First-principles data

compound & space group & case & method & remark & result \\
\hline
LaRh2Zn3 & P6/mmm & - & PBEsol & - & density of electronic states g(E) within roughly 0.4 eV on either side of the Fermi level 0.539 states/eV per atom \\
CoCu₃Al₆ & P3m1 & Si(Al) defect (site 6 of 6), 1/18 substitution & r²SCAN+rVV10 & - & density of electronic states g(E) within roughly 0.4 eV on either side of the Fermi level 0.211 states/eV per atom \\
K₃HfTa₂O₉ & P3̄m1 & Sb(Ta) defect, 1/6 substitution & r²SCAN+D3(BJ)-ATM+SOC & - & density of electronic states g(E) within roughly 0.4 eV on either side of the Fermi level 0.402 states/eV per atom \\
Ta3W3Mo2 & Amm2 & Sc substituting for Ta (next to 2 Mo, 2 Ta and 4 W), 1 in 12 & SOGGA11 & - & density of electronic states g(E) within roughly 0.4 eV on either side of the Fermi level 0.664 states/eV per atom \\
SrPd2Bi2 & P-1 & neutral Pd interstitial, 30-atom cell & rev-vdW-DF2 & - & density of electronic states g(E) within roughly 0.4 eV on either side of the Fermi level 0.464 states/eV per atom \\
CGeSi₃ & Imm2 & - & HSE06 & - & density of electronic states g(E) within roughly 0.4 eV on either side of the Fermi level 0.039 states/eV per atom \\
LiFePb₂O₆ & R3 & neutral V(Pb) defect (site 2 of 2), 40-atom supercell & BEEF-vdW & - & density of electronic states g(E) within roughly 0.4 eV on either side of the Fermi level 0.220 states/eV per atom; degree of spin polarisation around E_F -86.03 %; total spin moment per cell 8.043 Bohr magnetons; maximum local spin moment 1.796 Bohr magnetons \\
CaPdRuGe₂ & I4̄m2 & - & mBEEF & - & density of electronic states g(E) within roughly 0.4 eV on either side of the Fermi level 0.354 states/eV per atom \\
BaInO₃ & Pm3̄m & Hg(In) defect, 1/7 substitution & r²SCAN+SOC & - & density of electronic states g(E) within roughly 0.4 eV on either side of the Fermi level 0.742 states/eV per atom \\
Ba₃Nb₂TiO₉ & P3̄m1 & neutral Fᵢ defect, 30-atom supercell & r2SCAN & - & density of electronic states g(E) within roughly 0.4 eV on either side of the Fermi level 0.214 states/eV per atom \\
NbW₃ & P4₂/mmc & neutral W(Nb) defect, 32-atom supercell & PBEsol & - & density of electronic states g(E) within roughly 0.4 eV on either side of the Fermi level 0.627 states/eV per atom \\
Ta3Nb2W5 & P2/m & neutral Nb-on-W antisite (next to 2 Nb, 2 Ta and 4 W), 40-atom cell & r2SCAN & - & density of electronic states g(E) within roughly 0.4 eV on either side of the Fermi level 0.786 states/eV per atom \\
Sr2NiCu3Si2 & P3m1 & neutral Si-on-Cu antisite (site 2 of 3), 32-atom cell & PBEsol & - & density of electronic states g(E) within roughly 0.4 eV on either side of the Fermi level 0.425 states/eV per atom \\
SrMg₆Au₄ & P6̄m2 & neutral Oᵢ defect, 33-atom supercell & PBEsol+D3(BJ) & - & density of electronic states g(E) within roughly 0.4 eV on either side of the Fermi level 0.396 states/eV per atom \\
phi-AgIn2 & I4/mcm & Cd substituting for Ag, 12.5% Cd & vdW-DF3-opt1 & - & density of electronic states g(E) within roughly 0.4 eV on either side of the Fermi level 0.398 states/eV per atom \\
Pt₄NiAlCo₄ & Cmmm & - & r2SCAN & - & density of electronic states g(E) within roughly 0.4 eV on either side of the Fermi level 0.707 states/eV per atom; degree of spin polarisation around E_F -57.71 %; isotropic shear modulus μ (Hill approximation) 94.84 GPa; modulus of elasticity (Hill average) 246.8 GPa; maximum local spin moment 2.200 Bohr magnetons; ν (Hill average) 0.301 \\
RhNi₄Cu₁₅ & P4/mmm & Fe(Ni) defect (site 2 of 2), 12.5% Fe doping & r²SCAN+rVV10 & - & density of electronic states g(E) within roughly 0.4 eV on either side of the Fermi level 0.686 states/eV per atom; degree of spin polarisation around E_F -13.41 %; total spin moment per cell 3.622 Bohr magnetons; maximum local spin moment 3.168 Bohr magnetons \\
CaMgAg6 & Pmm2 & Au substituting for Ag (site 3 of 4), 1 in 24 & vdW-DF2 & doubtful: the cells may differ in a second way, such as a distortion that only some of them made, so their differences needn't come from the stated change & density of electronic states g(E) within roughly 0.4 eV on either side of the Fermi level 0.350 states/eV per atom \\
SrNbO3 & I4/mcm & neutral H interstitial, 30-atom cell & r²SCAN+rVV10 & - & density of electronic states g(E) within roughly 0.4 eV on either side of the Fermi level 0.238 states/eV per atom \\
HfTiC₂ & R3m & - & r2SCAN & - & density of electronic states g(E) within roughly 0.4 eV on either side of the Fermi level 0.139 states/eV per atom \\
Mo5Ge3C & P63/mcm & - & LDA & - & density of electronic states g(E) within roughly 0.4 eV on either side of the Fermi level 0.728 states/eV per atom \\
Fe₄Co₄PtNi & P4mm & Mo(Fe) defect (site 1 of 4), 1/16 substitution & mBEEF & - & density of electronic states g(E) within roughly 0.4 eV on either side of the Fermi level 0.531 states/eV per atom; degree of spin polarisation around E_F -34.10 %; maximum local spin moment 3.078 Bohr magnetons \\
W₃P & I4̄2m & Se(P) defect, 25% Se doping & HSE06 & - & density of electronic states g(E) within roughly 0.4 eV on either side of the Fermi level 0.500 states/eV per atom \\
Pt₂Sn₃ & P6₃/mmc & Rh(Pt) defect, 25% Rh doping & HSE06 & - & density of electronic states g(E) within roughly 0.4 eV on either side of the Fermi level 0.257 states/eV per atom \\